Crystal	Symmetry	Theory	max. atomic spin moment m_s [μ_B]
H4MnO2BrCl	Cm	MS2	4.539